Task: estimate the optPBE-vdW result for Sc2IrCo (P4/mmm, No. 123) (P4/mmm configuration, 33% heteroatomic pairs) (remark: doubtful: it includes the strain energy of another functional's geometry).
Answer: energy per atom referenced to the P4/mmm-ordered phase with 67% unlike pairs 5.165 meV per atom